Crystal; Case; Method; Remark; NQCC C_Q for ¹⁷O [MHz]
InGaZnO4 (amorphous); "O atom (bonded to 3 Ga; 3.04 Å from the defect) at interstitial H (charge -1; as a hydroxyl; nearest metals Ga at 2.5 Å, Ga at 2.5 Å, Ga at 2.8 Å, Ga at 2.9 Å and In at 3.0 Å)"; LAK on r²SCAN geometries; "such values missed their lab check; a learned potential made the glass; metals trap two of the electrons, and in HSE06 such forms are almost never as stable as charge +1; includes a lasting rearrangement of the glass"; 3.55